Calculated properties

Cd1 O2 Zn1 in No. 115
functional: r2SCAN meta-GGA
energy of mixing from ZnO and CdO in the F-43m structure: 23.57 meV/atom